DFT results

one-shot HSE06 on r2SCAN+rVV10 orbitals and geometries gives a free-standing (0001) film of hexagonal La2O3, space group P-3m1, 4 cation layers thick (2 added peroxo O on every face per 53 Å² cell, 2×2 surface cell, indices w.r.t. the 3.9 × 3.9 × 6.1 Å cell) (remark: this method missed its lab check; the k-mesh can miss a band edge) a bulk-referenced ionization potential (average of the two surfaces) of 6.22 eV.

one-shot HSE06 on r2SCAN+rVV10 orbitals and geometries predicts that a substrate-free HfO2 film with a thickness of 6 cation layers, cut parallel to the (100) plane of the polar Pca21 crystal (1 Ba_Hf (top cation layer) + 1 V_O per 1×2 cell, cell area 51 Å², clean slab, polar axis ∥ [001]) (remark: not checked against measurements; the doped film is only metastable; the k-mesh can miss a band edge) has an IP (surface near the dopants) of 6.49 eV, a VBM depth below the far-side vacuum level of 8.44 eV, an electron affinity of the surface near the dopants of 1.83 eV, an EA (far face) of 3.78 eV and a calculated bandgap energy (counting any surface states) of 4.66 eV.

r2SCAN+rVV10 gives a free-standing rock-salt (Fm-3m) AlN(110) slab with 10 cation layers (2×2 in-plane cell, uptake of 2 H2O per face per 46 Å²) (remark: the same calculation in HSE06 missed its lab check; sensitive to the arrangement of H; the k-mesh can miss a band edge) a bulk-referenced ionization potential (average of the two surfaces) of 3.90 eV.

one-shot HSE06 on r2SCAN+rVV10 orbitals and geometries gives an unsupported 6-cation-layer Hf0.5Zr0.5O2 (-111) slab cleaved from the monoclinic P21/c phase (layer-ordered Hf/Zr, no adsorbates, 2 Dy on Hf sites with 1 O vacancy per 44 Å² cell, dopants in the middle layers) (remark: not checked against measurements; the k-mesh can miss a band edge; 4f levels left out) an IP (surface with the higher vacuum level) of 7.60 eV, an ionization energy of the surface with the lower vacuum level of 7.42 eV, an electron affinity of the surface with the higher vacuum level of 2.77 eV, an electron affinity of the surface with the lower vacuum level of 2.59 eV and a calculated bandgap energy (counting any surface states) of 4.83 eV.